Calculated properties

DFT-r2SCAN gives NiAuSb2 in P-3m1 (remark: metallic, and in good metals electrons carry most of the heat) an electronic thermal conductivity by Wiedemann Franz at 300 K of 56 W/(m K), a bulk over shear modulus of 3.58, a longitudinal sound speed of 3.73 km/s, a transverse sound speed of 1.68 km/s, a mean sound speed of 1.90 km/s, a Debye temperature of 207 K and a minimum lattice thermal conductivity of 0.53 W/(m K). DFT-r2SCAN gives Pd13Te3 in Fd-3m (remark: metallic, and in good metals electrons carry most of the heat) an electronic thermal conductivity by Wiedemann Franz at 300 K of 16 W/(m K), a bulk over shear modulus of 6.16, a longitudinal sound speed of 4.01 km/s, a transverse sound speed of 1.46 km/s, a mean sound speed of 1.66 km/s, a Debye temperature of 195 K and a minimum lattice thermal conductivity of 0.60 W/(m K). DFT-r2SCAN predicts that Co2CrAl in Fm-3m (remark: metallic, and in good metals electrons carry most of the heat) has an electronic thermal conductivity by Wiedemann Franz at 300 K (PBEsol) of 6.1 W/(m K), a bulk over shear modulus of 1.86, a longitudinal sound speed of 7.18 km/s, a transverse sound speed of 4.02 km/s, a mean sound speed of 4.47 km/s, a Debye temperature of 592 K and a minimum lattice thermal conductivity of 1.7 W/(m K). DFT-r2SCAN gives cubic NiCo$_{3}$Si$_{8}$ in Pm$\bar{3}$m, cubic (remark: metallic, and in good metals electrons carry most of the heat) an electronic thermal conductivity by Wiedemann Franz at 300 K of 86 W/(m K), a bulk over shear modulus of 2.26, a longitudinal sound speed of 7.81 km/s, a transverse sound speed of 4.12 km/s, a mean sound speed of 4.61 km/s, a Debye temperature of 590 K and a minimum lattice thermal conductivity of 1.7 W/(m K). DFT-r2SCAN predicts that BaMgAl2Si in Imm2 (remark: metallic, and in good metals electrons carry most of the heat) has an electronic thermal conductivity by Wiedemann Franz at 300 K of 14 W/(m K), a bulk over shear modulus of 1.34, a longitudinal sound speed of 5.57 km/s, a transverse sound speed of 3.41 km/s, a mean sound speed of 3.76 km/s, a Debye temperature of 390 K and a minimum lattice thermal conductivity of 0.84 W/(m K). DFT-r2SCAN gives rhombohedral Ir$_{3}$Se$_{8}$ in R$\bar{3}$, rhombohedral (remark: metallic, and in good metals electrons carry most of the heat) an electronic thermal conductivity by Wiedemann Franz at 300 K of 4.3 W/(m K), a bulk over shear modulus of 1.53, a longitudinal sound speed of 4.42 km/s, a transverse sound speed of 2.61 km/s, a mean sound speed of 2.89 km/s, a Debye temperature of 318 K and a minimum lattice thermal conductivity of 0.73 W/(m K). DFT-r2SCAN predicts that hexagonal Zn$_{5}$La in P6/mmm, hexagonal (remark: metallic, and in good metals electrons carry most of the heat) has an electronic thermal conductivity by Wiedemann Franz at 300 K of 24 W/(m K), a bulk over shear modulus of 2.03, a longitudinal sound speed of 4.32 km/s, a transverse sound speed of 2.36 km/s, a mean sound speed of 2.63 km/s, a Debye temperature of 299 K and a minimum lattice thermal conductivity of 0.74 W/(m K). DFT-r2SCAN predicts that tetragonal Au$_{5}$MgSr in I$\bar{4}$m2, tetragonal (remark: metallic, and in good metals electrons carry most of the heat) has an electronic thermal conductivity by Wiedemann Franz at 300 K of 32 W/(m K), a bulk over shear modulus of 3.92, a longitudinal sound speed of 3.13 km/s, a transverse sound speed of 1.37 km/s, a mean sound speed of 1.54 km/s, a Debye temperature of 169 K and a minimum lattice thermal conductivity of 0.44 W/(m K).